Computed values

Zn2C (P-3m1, #164) by DFT-LDA -> DOS near EF (about ±0.2 eV) 0.289 states/eV per atom, average Fermi velocity 8.293 10⁵ m/s